Ir3Co5Ni2 in No. 156, Au_Ir defect (next to 9 Ir and 3 Ni), 16.7% Au substitution
functional: DFT-PBEsol
a: 2.604 Å
lattice parameter c: 20.41 Å
doped-site bond distance d_avg, averaged over the 12 nearest neighbours: 2.728 Å
volume change per atom: 1.259 %

Ba2In3Bi2 in No. 12
functional: DFT-PBEsol
a: 12.00 Å
unit cell dimension b: 5.276 Å
lattice parameter c: 7.550 Å
calculated density: 7.500 g/cm^3
mean nearest-neighbour distance: 3.173 Å
β (conventional cell): 106.1 degrees

InGaNSb in No. 31, Si_N defect, substituted fraction x = 1/8
functional: DFT (r2SCAN)
a: 3.894 Å
unit cell dimension b: 6.931 Å
lattice parameter c: 6.494 Å
⟨d_NN⟩ at the dopant site: 2.312 Å
volume change per atom: 3.274 %

LaCu2Sb2Se2O4 in No. 139, Co_Cu defect, substituted fraction x = 1/8
functional: r²SCAN+rVV10
a: 3.853 Å
lattice parameter c: 24.67 Å
doped-site bond distance d_avg, averaged over the 8 nearest neighbours: 2.593 Å
volume change per atom: 0.252 %

Al2B3N5 in No. 119, Si_B defect (site 2 of 2), 16.7% Si substitution
functional: DFT (r2SCAN)
a: 2.791 Å
lattice parameter c: 20.28 Å
doped-site bond distance d_avg, averaged over the 4 nearest neighbours: 1.760 Å
volume change per atom: 4.454 %

Mn3Ga2Al in No. 10
functional: DFT (r2SCAN)
a: 3.808 Å
unit cell dimension b: 3.732 Å
lattice parameter c: 6.012 Å
calculated density: 6.787 g/cm^3
mean nearest-neighbour distance: 2.657 Å
average distance between Ga and its 12 nearest neighbours: 2.675 Å

MgHg2ZnS4 in No. 156
functional: hybrid DFT (HSE06)
a: 4.055 Å
lattice parameter c: 13.27 Å

W2Ru3Ir3 in No. 6
functional: DFT (r2SCAN)
a: 5.465 Å
unit cell dimension b: 4.369 Å
lattice parameter c: 5.483 Å

CsCu4S3 in No. 123
functional: DFT (r2SCAN)
a: 3.943 Å
lattice parameter c: 9.709 Å
lab value: a = 3.975, c = 9.689 Å

delafossite ScCuO2 in No. 166, Cd_Cu defect, substituted fraction x = 1/7
functional: DFT (r2SCAN)
a: 3.205 Å
lattice parameter c: 17.41 Å
doped-site bond distance d_avg, averaged over the 2 nearest neighbours: 2.178 Å
volume change per atom: 1.578 %

YSc4In2N7 in No. 12, Lu_Sc defect (site 1 of 2), 25% Lu substitution
functional: hybrid DFT (HSE06)
a: 10.74 Å
unit cell dimension b: 3.286 Å
lattice parameter c: 9.901 Å
doped-site bond distance d_avg, averaged over the 6 nearest neighbours: 2.334 Å
volume change per atom: 2.559 %

Cd4ZnSTe4 in Cm, Br substituting for Te (site 2 of 4), 1 in 12
functional: DFT (r2SCAN)
a: 7.863 Å
unit cell dimension b: 4.481 Å
lattice parameter c: 18.49 Å
doped-site bond distance d_avg, averaged over the 4 nearest neighbours: 3.013 Å
volume change per atom: 1.445 %

aluminium monoselenide in No. 186, As_Se defect (site 4 of 4), substituted fraction x = 1/24
functional: r²SCAN+D3(BJ)
a: 3.760 Å
lattice parameter c: 32.44 Å
doped-site bond distance d_avg, averaged over the 3 nearest neighbours: 2.391 Å
volume change per atom: -0.364 %

Pd7BiAs2 in Fmmm, Ag substituting for Pd (4-fold site), 1 in 21
functional: DFT (r2SCAN)
a: 5.862 Å
unit cell dimension b: 5.878 Å
lattice parameter c: 19.92 Å
doped-site bond distance d_avg, averaged over the 4 nearest neighbours: 2.661 Å
volume change per atom: 0.866 %

Sc2IrCu in Fm-3m, W substituting for Sc, 1 in 16
functional: DFT (r2SCAN)
a: 6.433 Å
doped-site bond distance d_avg, averaged over the 8 nearest neighbours: 2.655 Å
volume change per atom: -0.454 %

MgAgZn in No. 187, Cd_Zn defect, substituted fraction x = 1/12
functional: DFT (r2SCAN)
a: 4.544 Å
lattice parameter c: 2.923 Å
doped-site bond distance d_avg, averaged over the 11 nearest neighbours: 2.946 Å
volume change per atom: 1.153 %

copper selenophosphate in No. 31, S_Se defect (site 3 of 3), substituted fraction x = 1/16
functional: DFT (r2SCAN)
a: 7.637 Å
unit cell dimension b: 6.647 Å
lattice parameter c: 6.359 Å
doped-site bond distance d_avg, averaged over the 4 nearest neighbours: 2.246 Å
volume change per atom: -1.078 %

Cu3Au-type PtCu3, Ag_Pt defect, substituted fraction x = 1/8
functional: DFT (r2SCAN)
a: 3.688 Å
doped-site bond distance d_avg, averaged over the 12 nearest neighbours: 2.625 Å
volume change per atom: 0.399 %

Ag4Zn2Al in No. 65, In_Al defect, substituted fraction x = 1/4
functional: DFT (r2SCAN)
a: 6.928 Å
unit cell dimension b: 8.343 Å
lattice parameter c: 4.180 Å
doped-site bond distance d_avg, averaged over the 12 nearest neighbours: 2.871 Å
volume change per atom: 1.759 %

TaMnGe in No. 189, Zr_Ta defect, substituted fraction x = 1/9
functional: DFT-PBEsol
remark: doubtful
a: 6.457 Å
lattice parameter c: 3.540 Å
doped-site bond distance d_avg, averaged over the 11 nearest neighbours: 2.808 Å
volume change per atom: 1.670 %

ordered MoS0.5Se1.5 in No. 25
functional: r²SCAN+rVV10
a: 3.272 Å
unit cell dimension b: 12.96 Å
lattice parameter c: 5.663 Å

EuBi2O4Br in No. 123, Ca_Eu defect, substituted fraction x = 1/4
functional: DFT-PBEsol
a: 3.882 Å
lattice parameter c: 9.148 Å
doped-site bond distance d_avg, averaged over the 8 nearest neighbours: 2.431 Å
volume change per atom: -0.535 %

Mo3MnGa2C2 in No. 156
functional: DFT (r2SCAN)
a: 3.024 Å
lattice parameter c: 12.93 Å

ZrNiCuZn in No. 216, Mn_Ni defect, substituted fraction x = 1/8
functional: DFT (r2SCAN)
a: 6.135 Å
doped-site bond distance d_avg, averaged over the 8 nearest neighbours: 2.727 Å
volume change per atom: 1.193 %